First-principles data

Mg2MnNb2O8 (space group C2/c) | DFT-r2SCAN | G-modulus: 64 GPa | Young's modulus of elasticity: 167 GPa
(010)-oriented AlTi₂HfN surface (space group Cmcm) | DFT-r2SCAN | surface energy per unit area: 2.30 J/m^2
Rh3SnTe5 (space group P2/m) | DFT-r2SCAN | net magnetic moment μ: 0.00 μB per atom
MnLiI₃ (space group C2/m) | r2SCAN+U+rVV10 | bulk modulus B: 13 GPa